Calculated properties

- GaCa (Cmcm, #63), neutral Ga-site vacancy (V_{Ga}), Ga-rich: DFT (r2SCAN) formation energy 1.63 eV
- B2 ScAl (Pm-3m), neutral Al vacancy, Al-rich: DFT (r2SCAN) formation energy 1.41 eV
- Al₂Ta₃C (P4₁32, #213), neutral C-site vacancy (V_{C}), C-rich: DFT (r2SCAN) formation energy 1.84 eV
- perovskite barium hafnium sulfide, neutral Hf-site vacancy (V_{Hf}), Hf-rich: DFT (r2SCAN) formation energy 7.45 eV
- ordered CdTe₀.₇₅Se₀.₂₅ (Pmm2, #25), neutral Te-site vacancy (V_{Te}), site 1c at 0.5 0 0.26, Te-rich: r²SCAN+rVV10 formation energy 2.70 eV
- Sr₃GeO₅ (I4cm, #108), neutral O-site vacancy (V_{O}), site 8c at 0.14 0.64 0.89, O-rich: DFT (r2SCAN) formation energy 4.01 eV
- Ti₇Sr₂O₁₆ (R3̄, #148), neutral O-site vacancy (V_{O}), site 6c at 0 0 0.43, O-rich: DFT (r2SCAN) formation energy 3.39 eV
- Be₁₆MnTc₂ (R3m, #160), neutral Be-site vacancy (V_{Be}), site 3a at 0 0 0.78, Be-rich: DFT (r2SCAN) formation energy 0.73 eV
- shandite-type Ni3Sn2S2 (R-3m), neutral Sn vacancy, site 3a at 0 0 0, Sn-rich: DFT (r2SCAN) formation energy 1.07 eV
- V₄Ag₂SrO₁₂ (P4/nbm, #125), neutral vanadium-site vacancy (v_{V}), V-rich: DFT (r2SCAN) formation energy 11.12 eV
- ordered Mg₀.₂₅Cd₀.₇₅Se (P4̄3m, #215), neutral Cd-site vacancy (V_{Cd}), Cd-rich: r²SCAN+rVV10 formation energy 4.01 eV
- C40 VSi2 (P6222), neutral V vacancy, V-rich: DFT (r2SCAN) formation energy 3.32 eV